[DFT-r2SCAN] Mg8Pd2Au in C2/m: optical absorption per unit volume of a small spherical particle in water between 400 and 700 nm = 19 μm²/μm³, optical absorption per unit volume of a small spherical particle in water between 700 and 1350 nm = 2.7 μm²/μm³
[r²SCAN+U] NaPuSnCl₆ in P3̄1c: magnetic moment per atom = 0.56 μB per atom
[r²SCAN+U shifted to the HSE06 gap] CaLaFeMoO₆ in Pc: index of refraction at 589 nm almost perpendicular to the ab-plane = 1.70, refractive index at 589 nm for light polarized at 9° to a = 2.06, b-axis refractive index at 589 nm = 2.18
[DFT-r2SCAN] RbFeIrAs₂ in I4̄m2, iron-57 Mössbauer spectra: isomer shift at Fe nuclei relative to bcc Fe = 0.48 mm/s, iron quadrupole splitting Δ = 0.14 mm/s, V_zz at the Fe nucleus = 0.82 ×10²¹ V/m², Fe-site field-gradient asymmetry parameter = 0.05, Fe spin moment (atomic sphere) = 2.64 Bohr magnetons
[r²SCAN+rVV10 shifted to the HSE06 gap] Rb₂GeI₂Cl₂ in I4/mmm: refractive index in the long-wavelength limit = 2.12, optical dielectric constant = 4.50, 589 nm refractive index = 2.61, birefringence in the long-wavelength limit = 0.037, optical anisotropy Δn (589 nm) = 0.457, energy at which direct absorption first reaches 1 per micrometre = 2.08 eV
[DFT-r2SCAN] Sc₃S in Cmcm: C44 = 32.1 GPa, C55 = 82.2 GPa, C66 = 53.3 GPa
[r²SCAN+U] CoTiNbO6 in P42nm: ΔE(VB1–VB2) = 0.00 eV
[r²SCAN+U+rVV10] KVBr₃ in P6₃/mmc: V_zz at the K nucleus = 0.58 ×10²¹ V/m², K-site field-gradient asymmetry parameter = 0.00, abs(C_Q) for K = 0.848 MHz, highest nuclear quadrupole resonance frequency of potassium = 0.424 MHz, V_zz at the V nucleus = -0.26 ×10²¹ V/m², V-site field-gradient asymmetry parameter = 0.03
[DFT-r2SCAN] W₂CrMn₅B₂ in P4/mbm: calculated band gap with SOC = 0.00 eV
[DFT-r2SCAN] MgHf₂Pd₂ in P4/mbm (remark: metallic, and in good metals electrons carry most of the heat): B/G ratio = 3.01, longitudinal acoustic velocity = 4.25 km s⁻¹, transverse elastic wave velocity v_t = 2.04 km s⁻¹, v_m = 2.29 km s⁻¹, Debye characteristic temperature = 256 K, κ_L,min = 0.65 W m-1 K-1
[DFT-r2SCAN] Ti₃AuIn₂ in P4/mmm: ħω_p = 3.43 eV, Fermi-surface rms average of v_F = 4.37 ×10⁵ m/s, resistivity–mean free path product (ρλ) = 20.1 ×10⁻¹⁶ Ω m², plasma frequency along the direction where it is lowest = 1.42 eV, maximum plasma frequency = 4.08 eV, best-axis ρλ = 14.5 ×10⁻¹⁶ Ω m²
[DFT-r2SCAN] VRu₃Ir in P2₁/m: magnetic moment per atom = 0.09 μB per atom
[DFT-r2SCAN] La₂MgZn in P4/mmm: mean atoms-in-molecules (AIM) basin volume for La = 28.9 Å3, mean atoms-in-molecules (AIM) basin volume for Mg = 29.2 Å3, mean atoms-in-molecules (AIM) basin volume for Zn = 28.3 Å3
[DFT-r2SCAN] AgZn₄Ga in F4̄3m: minimum Zn–Zn interatomic distance = 2.54 angstrom, d_NN(Ag–Zn) = 2.98 angstrom, d_NN(Zn–Ga) = 2.98 angstrom
[DFT-r2SCAN] Li₂Sc₂PaSe₆ in C2/m: magnitude of the Pa spin magnetic moment with spin-orbit coupling = 0.85 Bohr magnetons, net spin magnetic moment including spin–orbit interaction = 0.93 μB per formula unit
[r²SCAN shifted to the HSE06 gap] LaYCu₂O₄ in P3̄m1: energy at which direct absorption first reaches 1 per micrometre = 3.96 eV, calculated absorption onset relative to the band gap = 0.09 eV, energy at which direct absorption first reaches 10 per micrometre = 4.07 eV, direct-transition absorption coefficient α(589 nm) = 0.00 per μm, photovoltaic efficiency limit of a 0.5 μm film from direct optical transitions = 0.0 %
[DFT-r2SCAN] ZrCrSi in Pnma: Zr 4d orbital occupancy per atom = 3.2, Zr 4d-band center vs. E_F (occupied states) = -2.01 eV, Cr 3d orbital occupancy per atom = 5.0, Cr 3d-band center vs. E_F (occupied states) = -1.93 eV, Si 3p orbital occupancy per atom = 3.1, Si 3p-band center vs. E_F (occupied states) = -2.98 eV
[DFT-HSE06] CsKMnBr₄ in P2₁/m: calculated lowest direct bandgap = 4.73 eV
[DFT-r2SCAN] La₂Mg₂In₃ in Cmcm (remark: metallic, and in good metals electrons carry most of the heat): B/G ratio = 1.37, longitudinal acoustic velocity = 4.25 km s⁻¹, transverse elastic wave velocity v_t = 2.59 km s⁻¹, v_m = 2.86 km s⁻¹, Debye characteristic temperature = 280 K, κ_L,min = 0.57 W m-1 K-1
[DFT-r2SCAN] YMgPt₂ in P4/mmm: Y 4d orbital occupancy per atom = 2.1, Y 4d-band center vs. E_F (occupied states) = -3.12 eV, Pt 5d orbital occupancy per atom = 9.2, Pt 5d-band center vs. E_F (occupied states) = -3.38 eV
[r²SCAN+rVV10] C4H14N2O16Se6Zn2 in P-1: N 2p orbital occupancy per atom = 3.6, centre of gravity of the occupied N 2p states with respect to the top of the valence band = -7.27 eV, H 1s orbital occupancy per atom = 0.6, centre of gravity of the occupied H 1s states with respect to the top of the valence band = -5.94 eV, Zn 3d orbital occupancy per atom = 9.9, centre of gravity of the occupied Zn 3d states with respect to the top of the valence band = -3.81 eV
[DFT-r2SCAN] Ca₂Ni₂Zn₁₅ in R3̄m: V/N = 15.3 A^3/atom
[r²SCAN+rVV10] C16H18N2S2 in P21/c: V_zz at the N nucleus = -8.42 ×10²¹ V/m², N-site field-gradient asymmetry parameter = 0.23, abs(C_Q) for N = 4.16 MHz, highest nuclear quadrupole resonance frequency of nitrogen = 3.36 MHz, V_zz at the S nucleus = 15.8 ×10²¹ V/m², S-site field-gradient asymmetry parameter = 0.48
[DFT-r2SCAN] Ir₃PdSi₄ in Pm: optical absorption per unit volume of a small spherical particle in water between 400 and 700 nm = 8.1 μm²/μm³, optical absorption per unit volume of a small spherical particle in water between 700 and 1350 nm = 5.6 μm²/μm³